Simulation summary

A substitutional Se impurity at the As site (SeAs) (site 2 of 6) in In3Ga5P2As6 [No. 8] (1 out of 18) was studied in DFT-LDA (remark: doubtful: it includes the strain energy of another functional's geometry), where its substitution energy equals 0.08 eV. A substitutional In impurity at the Mg site (InMg) in MgZnGaAl2 [No. 107] (1 out of 5) was studied in DFT-LDA (remark: doubtful: it includes the strain energy of another functional's geometry), where its substitution energy equals 0.54 eV. A substitutional W impurity at the Hf site (WHf) in HfTe5 [No. 63] (1 out of 6) was studied in HSE (remark: doubtful: it includes the strain energy of another functional's geometry), where its substitution energy equals 4.01 eV. A substitutional Bi impurity at the In site (BiIn) in chalcopyrite CuInSe2 (1 out of 8) was studied in r²SCAN+D3(BJ) (remark: doubtful: it includes the strain energy of another functional's geometry), where its substitution energy equals 1.61 eV. Within r²SCAN+SOC, a substitutional Sb impurity at the Se site (SbSe) (next to 1 Ge, 3 Li and 2 Zr) in Li2GeZrSe4 [No. 10] (1 out of 16) (remark: doubtful: it includes the strain energy of another functional's geometry) is found to have a substitution energy of 2.45 eV. A substitutional Fe impurity at the Mn site (FeMn) in Sc2TiMnSi2 [No. 115] (1 out of 4) was studied in GGA-PBEsol, where its substitution energy equals -0.07 eV. Te substituting for S in Pt2AgS4 [I41/amd] (1 in 16) was studied in GGA-PBEsol, where its substitution energy equals 0.35 eV. Within GGA-PBEsol, a substitutional Sn impurity at the Sc site (SnSc) in Ra2ScCuO4 [No. 123] (1 out of 4) is found to have a substitution energy of 6.05 eV. Within r²SCAN+SOC, a substitutional In impurity at the Ga site (InGa) in Sr6RhGa2 [No. 157] (1 out of 6) is found to have a substitution energy of -0.35 eV. A substitutional Sn impurity at the Sb site (SnSb) (next to 3 Hf and 2 Mo) in HfMoSb4 [No. 8] (1 out of 32) was studied in PET-MAD-S 1.6 (machine-learned potential), where its substitution energy equals 0.63 eV. Within GGA-PBEsol, a substitutional Cl impurity at the O site (ClO) (site 1 of 6) in TaNbO5 [No. 5] (1 out of 20) is found to have a substitution energy of 3.96 eV. K substituting for La (site 1 of 2) in La6Sb5Se [C2/m] (1 in 18) was studied in PET-MAD-S 1.6 (machine-learned potential), where its substitution energy equals 2.19 eV.